Computed values

* amorphous Si3N4 with 4.3 NH2 and 4.3 NH per nm², etch step (*N)3SiF + HF(g) → (*N)2SiF2 + *NH (HF breaking the Si-N back bond), at the Si that starts bonded to F at 1.61, N at 1.74, N at 1.74 and N at 1.75 Å, whose 1.75 Å bond breaks, 1.16 nm² cell: r²SCAN+rVV10 (remark: this method missed its lab check on barriers; its edge-sharing tetrahedra may be unusually reactive; one patch of a glass that a learned potential made; one site of one small amorphous model; the surface is metastable, as it has a lower form) Ea (from the adsorbed state) 1.81 eV, E(TS) − E(separated reactants) 1.13 eV, reverse barrier height 0.75 eV
* hydrogen-terminated Si(001)-2×1 surface with SB steps in the rebonded configuration, reaction H* + H* → H2(g) (recombinative desorption) at two neighbouring rebonded atoms at a step's foot (Si-H and Si-H), 4.73 nm² slab cell: HSE06-D3(BJ)//r²SCAN+rVV10 (remark: r2SCAN+rVV10 missed its lab check on barriers) activation barrier 2.31 eV, reverse activation barrier measured from the adsorbed final state 0.04 eV, energetic span δE, max(Ej − Ei) with state j after state i, desorption included 2.35 eV
* α-cristobalite SiO2(101) with 4.9 Q3 silanols (single Si-OH) per nm², reaction O-Si(nPr)(OMe)2* + H2O → O-Si(OH)(OMe)2* + C3H8 (co-reactant's ligand exchange; following O-H* + Si(nPr)(OMe)3 → O-Si(nPr)(OMe)2* + MeOH; the grafted Si is bonded to one O of the surface), 1.63 nm² slab cell: rev-vdW-DF2//r²SCAN+rVV10 (remark: r2SCAN+rVV10 missed its lab check on barriers; a higher saddle may lie on the way) Ea from the adsorbed state 2.28 eV, apparent activation energy (TS relative to the separated reactants) 1.71 eV, reverse activation barrier measured from the adsorbed final state 2.94 eV